First-principles data

The reaction O-H* + Ru(acac)3 → O-Ru(acac)2* + Hacac (Ru(acac)3 = tris(acetylacetonato)ruthenium) at a full inhibitor layer of (dimethylamino)trimethylsilane (bound by SiMe3(NMe2) + H* → SiC3H9* + C2H7N; 0.7 per nm²) on methylated a-SiO2 slab modeling SiOCH, bearing 2.8 Si-CH3 groups and 1.4 OH groups per nm² (1.45 nm² supercell) was studied in rev-vdW-DF2//r2SCAN+rVV10 (remark: not checked against measurements; an unconfirmed saddle; one patch of a glass that a learned potential made; the slab may have a lower form), where its transition-state energy (relative to the separated reactants) equals 0.83 eV.
Within rev-vdW-DF2//r2SCAN+rVV10, the reaction RuO4 → RuO3* + O* at a full inhibitor layer of isopropanol (bound by iPrOH → C3H7O* + ½ H2; 5.0 per nm²), less one molecule per cell, on clean TiN(100) surface (1.78 nm² supercell) (remark: not checked against measurements; from a constrained structure, not a true saddle; its electronic state is in doubt) is found to have a transition-state energy (relative to the separated reactants) of -6.65 eV and a shift of the transition-state energy by the inhibitor (inhibited less uninhibited surface, each at its best site) of -1.03 eV.
The reaction Ta(NMe2)5 → Ta(NMe2)4* + NMe2* (Ta(NMe2)5 = pentakis(dimethylamido)tantalum) at a full inhibitor layer of aniline (bound by aniline → C6H6N* + ½ H2; 1.9 per nm²), less one molecule per cell, on Ru(0001) (clean surface) (1.57 nm² supercell) was studied in optB88-vdW//r2SCAN+rVV10 (remark: not checked against measurements; an unconfirmed saddle), where its transition-state energy (relative to the separated reactants) equals -0.24 eV, its activation barrier (from the adsorbed state) equals 1.13 eV and its shift of the transition-state energy by the inhibitor (inhibited less uninhibited surface, each at its best site) equals 1.31 eV.
Within r2SCAN+rVV10, the reaction MoCl5 → MoCl4* + Cl* at a full inhibitor layer of diethyl sulfide (bound by Et2S → C2H5S* + C2H5*; 2.6 per nm²), less one molecule per cell, on Mo(110) (clean surface) (1.54 nm² supercell) (remark: not checked against measurements; an unconfirmed saddle; the inhibitors move aside, over an unknown barrier; the reference layer relaxed to a lower form) is found to have a transition-state energy (relative to the separated reactants) of -6.42 eV and an activation barrier (from the adsorbed state) of 0.20 eV.
Within ωB97M-V//r2SCAN+rVV10, the reaction N-H* + Ru(EtCp)2 → N-Ru(EtCp)* + EtCpH (Ru(EtCp)2 = bis(ethylcyclopentadienyl)ruthenium) at a full inhibitor layer of butylamine (bound by BuNH2 → C4H11N*; 1.7 per nm²), less one molecule per cell, on amorphous Si3N4, surface groups: 4.3 NH2/nm² + 4.3 NH/nm² (1.16 nm² supercell) (remark: not checked against measurements; an unconfirmed saddle; its edge-sharing tetrahedra may be unusually reactive; one patch of a glass that a learned potential made; the slab has a lower form) is found to have a transition-state energy (relative to the separated reactants) of 1.95 eV, an activation barrier (from the adsorbed state) of 3.14 eV and a shift of the transition-state energy by the inhibitor (inhibited less uninhibited surface, each at its best site) of -0.04 eV.
Within r2SCAN+rVV10, the reaction B-N + NH3 → B-NH2 + H-N of one molecule with one B-N bond in amorphous sp²-bonded BN (mean over 3 typical bonds) (remark: barely checked against measurements; the glass is a bond-switching model; probably about 0.2 eV too low, to judge by coupled cluster on molecules; at some sites the attacked bond doesn't fully break) is found to have a transition-state energy (relative to the free gas and the empty glass) of 1.78 eV.
Within r2SCAN on r2SCAN+rVV10 geometries, the reaction Si-N + H2 → Si-H + H-N of one molecule with one Si-N bond in non-crystalline SiBCN with 8 atom % H (represented by Si28B24N54C8H10) (one typical site: 1.77 Å bond, attacked Si with 4 N neighbors, leaving N with 1 B and 2 Si neighbors, angles to the bond 110° and 130°) (remark: barely checked against measurements; the glass is a bond-switching model; this glass's gap and easiest reactions may be those of defects; probably about 0.2 eV too low, to judge by coupled cluster on molecules; the highest of 2 saddles; the attacked bond doesn't fully break) is found to have a transition-state energy (relative to the free gas and the empty glass) of 2.79 eV and an activation barrier (from the molecule's lowest state beside the bond) of 2.86 eV.
The reaction [S]* + AlMe3 → Me* + [S]AlMe2* (AlMe3 = trimethylaluminium) at a full inhibitor layer of butanethiol (bound by BuSH → C4H9* + S* + ½ H2; 2.7 per nm²) on W(110) (clean surface) (1.48 nm² supercell) was studied in r2SCAN+rVV10 (remark: not checked against measurements), where its transition-state energy (relative to the separated reactants) equals 0.26 eV, its activation barrier (from the adsorbed state) equals 1.22 eV, its reaction energy (from the separated reactants to the adsorbed products) equals 0.24 eV and its reaction energy (from the separated reactants to the separated products) equals 4.03 eV.
The reaction Hf(NMe2)4 → HfC8H24N4(H2)* (in which the surface's O-H bond parts, with what it took from the surface in brackets; Hf(NMe2)4 = tetrakis(dimethylamido)hafnium) at a full inhibitor layer of bis(dimethylamino)dimethylsilane (bound by SiMe2(NMe2)2 + H* → SiC4H12N* + C2H7N; 3.1 per nm²), less one molecule per cell, on a-Ta2O5 with an OH site density of 4.7 sites/nm² (1.27 nm² supercell) was studied in optB88-vdW//r2SCAN+rVV10 (remark: not checked against measurements; a lower path may exist; from a constrained structure, not a true saddle; one patch of a glass that a learned potential made; the slab has a lower form), where its transition-state energy (relative to the separated reactants) equals -0.33 eV and its activation barrier (from the adsorbed state) equals 0.78 eV.
Within r2SCAN+rVV10, the reaction Ru(PhEt)(Et-chd) → Ru(PhEt)* + Et-chd (Ru(PhEt)(Et-chd) = (1-ethyl-1,4-cyclohexadiene)(ethylbenzene)ruthenium) on a-TiO2 with an OH site density of 4.1 sites/nm² (1.46 nm² supercell) (remark: this method missed its lab check on barriers; a higher saddle may lie on the way; a lower path may exist; its electronic state is in doubt; may be too low, as electrons probably enter the slab's coarsely sampled conduction band; one patch of a glass that a learned potential made) is found to have a transition-state energy (relative to the separated reactants) of -0.18 eV.
Within rev-vdW-DF2//r2SCAN+rVV10, the reaction PCl3 → PCl2* + Cl* on a-Al2O3 with an OH site density of 7.2 sites/nm² (1.11 nm² supercell) (remark: r2SCAN+rVV10 missed its lab check on barriers; a lower path may exist; one patch of a glass that a learned potential made; the slab has a lower form) is found to have a transition-state energy (relative to the separated reactants) of 0.27 eV.
The reaction [C2H3O2]* + Hf(NMe2)4 → NMe2* + [C2H3O2]Hf(NMe2)3* (Hf(NMe2)4 = tetrakis(dimethylamido)hafnium) at a full inhibitor layer of acetic acid (bound by AcOH + OH* → C2H3O2* + H2O; 4.5 per nm²), less one molecule per cell, on hydroxylated monoclinic ZrO2(-111), with 4.5 bridging OH per nm² (1.33 nm² cell) was studied in ωB97M-V//r2SCAN+rVV10 (remark: not checked against measurements; an unconfirmed saddle), where its transition-state energy (relative to the separated reactants) equals -0.06 eV and its activation barrier (from the adsorbed state) equals 1.12 eV.
Within r2SCAN+rVV10, the reaction RuO4 → RuO3* + O* at a full inhibitor layer of diethyl sulfide (bound by Et2S → C4H9S* + ½ H2; 2.7 per nm²), less one molecule per cell, on Cu(111) (clean surface) (1.48 nm² supercell) (remark: not checked against measurements) is found to have a transition-state energy (relative to the separated reactants) of -3.19 eV, an activation barrier (from the adsorbed state) of 0.81 eV, a shift of the transition-state energy by the inhibitor (inhibited less uninhibited surface, each at its best site) of -0.38 eV and a reaction energy (from the separated reactants to the adsorbed products) of -3.44 eV.
Within r2SCAN+rVV10, the reaction Si-C + H2O → Si-OH + H-C of one molecule with one Si-C bond in non-crystalline SiOCN with 11 atom % H (represented by Si40O40N18C10H14) (at a representative 1.88 Å Si–C bond, attacked Si coordinated by 2 O, 1 N and 1 C, leaving C by 2 H and 2 Si at 106°, 106° and 129° to the bond) (remark: barely checked against measurements; the glass is a bond-switching model; probably about 0.2 eV too low, to judge by coupled cluster on molecules) is found to have a transition-state energy (relative to the free gas and the empty glass) of 1.65 eV and an activation barrier (from the molecule's lowest state beside the bond) of 2.07 eV.
The reaction HfCl4 → HfCl3* + Cl* at a full inhibitor layer of acetylacetone (enol) (bound by Hacac + OH* → C5H7O2* + H2O; 2.8 per nm²) on wurtzite-structure (B4) CoO(0001) with 5.7 bridging OH per nm², standing in for the native oxide of cobalt (1.40 nm² supercell) was studied in HSE06-D3(BJ)//r2SCAN+rVV10 (remark: not checked against measurements; an unconfirmed saddle), where its transition-state energy (relative to the separated reactants) equals -2.79 eV and its shift of the transition-state energy by the inhibitor (inhibited less uninhibited surface, each at its best site) equals 0.18 eV.
The reaction Si-Si + HF → Si-F + H-Si of one molecule with one Si-Si bond in SiN:H (Si-rich, amorphous, H content 13 at.%, model Si52N56H16) (representative site, bond length 2.34 Å, first shell of attacked Si: 3 N + 1 Si, first shell of leaving Si: 3 N + 1 Si at 94°, 101°, 129° to the bond) was studied in r2SCAN+rVV10 (remark: barely checked against measurements; the glass is a bond-switching model; other bonds change too; probably about 0.2 eV too low, to judge by coupled cluster on molecules; the highest of 2 saddles), where its transition-state energy (relative to the free gas and the empty glass) equals 1.67 eV and its activation barrier (from the molecule's lowest state beside the bond) equals 2.03 eV.
The reaction Hf-O + NH3 → Hf-NH2 + H-O of one molecule with one Hf-O bond in amorphous HfSiO4 (at one 2.11 Å bond picked as typical, with the attacked Hf bonded to 6 O, and the leaving O to 1 Si and 2 Hf at angles of 92° and 135° to the bond) was studied in rev-vdW-DF2 on r2SCAN+rVV10 geometries (remark: barely checked against measurements; a learned potential made the glass; other bonds change too; probably about 0.2 eV too low, to judge by coupled cluster on molecules; the search is unsure in glasses with a metal; the attacked bond doesn't fully break), where its transition-state energy (relative to the free gas and the empty glass) equals 1.57 eV and its activation barrier (from the molecule's lowest state beside the bond) equals 1.81 eV.
The reaction O-[C3H9Si]* + HfCl4 → O-HfCl3* + [C3H9Si]Cl at a full inhibitor layer of (dimethylamino)trimethylsilane (bound by SiMe3(NMe2) + H* → SiC3H9* + C2H7N; 2.5 per nm²) on amorphous Si2N2O surface model with NH2, OH and NH groups at respective areal densities of 1.7, 3.4 and 3.4 nm⁻² (1.18 nm² supercell) was studied in HSE06-D3(BJ)//r2SCAN+rVV10 (remark: not checked against measurements; its edge-sharing tetrahedra may be unusually reactive; one patch of a glass that a learned potential made; the slab has a lower form), where its transition-state energy (relative to the separated reactants) equals 1.27 eV, its activation barrier (from the adsorbed state) equals 1.95 eV, its reaction energy (from the separated reactants to the adsorbed products) equals 0.08 eV and its reaction energy (from the separated reactants to the separated products) equals 0.70 eV.
The reaction Si-Si + NH3 → Si-NH2 + H-Si of one molecule with one Si-Si bond in a-Si:H with 10 at.% H (H12Si108 model) (at one 2.45 Å bond picked for a low product, with the attacked Si bonded to 1 H and 3 Si, and the leaving Si to 4 Si at angles of 109°, 119° and 122° to the bond) was studied in r2SCAN on r2SCAN+rVV10 geometries (remark: barely checked against measurements; a learned potential made the glass; some cells of the glass have a lower form; probably about 0.2 eV too low, to judge by coupled cluster on molecules; the highest of 2 saddles; the energy may include a settling of the glass), where its transition-state energy (relative to the free gas and the empty glass) equals 0.48 eV.
The reaction O-H* + HfCp(NMe2)3 → O-Hf(C5H5)(NMe2)2* + HNMe2 (HfCp(NMe2)3 = (cyclopentadienyl)tris(dimethylamido)hafnium) at a full inhibitor layer of pivalic acid (bound by tBuCOOH + OH* → C5H9O2* + H2O; 3.3 per nm²) on amorphous HfO2 with 6.7 OH per nm² (1.19 nm² cell) was studied in ωB97M-V//r2SCAN+rVV10 (remark: not checked against measurements; a surface atom is drawn up, over an unknown barrier; an unconfirmed saddle; one patch of a glass that a learned potential made), where its transition-state energy (relative to the separated reactants) equals 2.07 eV, its activation barrier (from the adsorbed state) equals 2.84 eV and its shift of the transition-state energy by the inhibitor (inhibited less uninhibited surface, each at its best site) equals 3.88 eV.
The reaction Si-O + H2O → Si-OH + H-O of one molecule with one Si-O bond in glassy SiO_x at x = 1.75 (Si40O70 structural model) (lowest value found among bonds of this type) was studied in PBE0-D3(BJ) on r2SCAN+rVV10 geometries (remark: barely checked against measurements; the glass is a bond-switching model; probably about 0.2 eV too low, to judge by coupled cluster on molecules), where its transition-state energy (relative to the free gas and the empty glass) equals 0.40 eV.
The reaction [C4H9S]* + HfCl4 → Cl* + [C4H9S]HfCl3 at a full inhibitor layer of butanethiol (bound by BuSH → C4H9S* + H*; 5.1 per nm²) on clean (001) surface of C54-type TiSi2 (1.57 nm² supercell) was studied in r2SCAN+rVV10 (remark: not checked against measurements; a higher saddle may lie on the way; from a constrained structure, not a true saddle; other bonds change too; the slab has a lower form), where its transition-state energy (relative to the separated reactants) equals 2.03 eV and its activation barrier (from the adsorbed state) equals 2.42 eV.
Within rev-vdW-DF2 on r2SCAN+rVV10 geometries, the reaction Si-CH3 + HCl → Si-Cl + CH4 of one molecule with one Si-CH3 bond in methylated silica glass (SiCOH) with three Si atoms for every two methyl groups (simulation cell Si27C18O45H54) (attack at the Si of one SiO3C1 unit, 1.84 Å bond taken as typical, leaving C attached to 3 H and 1 Si at 111°, 111° and 111° to this bond) (remark: barely checked against measurements; the glass is a bond-switching model; probably about 0.2 eV too low, to judge by coupled cluster on molecules) is found to have a transition-state energy (relative to the free gas and the empty glass) of 1.74 eV and an activation barrier (from the molecule's lowest state beside the bond) of 1.91 eV.
Within r2SCAN+rVV10, the reaction Si-CH3 + H2 → Si-H + CH4 of one molecule with one Si-CH3 bond in amorphous Si40C44H60 (SiC:H, [H] = 42 at.%) (averaged over 3 representative bonds) (remark: barely checked against measurements; the glass is a bond-switching model; probably about 0.2 eV too low, to judge by coupled cluster on molecules) is found to have a transition-state energy (relative to the free gas and the empty glass) of 2.92 eV and an activation barrier (from the molecule's lowest state beside the bond) of 2.83 eV.
The reaction Si-CH3 + HCl → Si-Cl + CH4 of one molecule with one Si-CH3 bond in Si30C10O55H30 model of organosilicate glass (SiCOH) with a methyl-to-silicon ratio of 1:3 (scission of one 1.84 Å bond chosen for its low-lying transition state, with 3 O and 1 C around the attacked silicon and 3 H and 1 Si around the leaving carbon, whose other bonds lie 111°, 111° and 111° from it) was studied in rev-vdW-DF2 on r2SCAN+rVV10 geometries (remark: barely checked against measurements; the glass is a bond-switching model; probably about 0.2 eV too low, to judge by coupled cluster on molecules), where its transition-state energy (relative to the free gas and the empty glass) equals 1.47 eV and its activation barrier (from the molecule's lowest state beside the bond) equals 1.89 eV.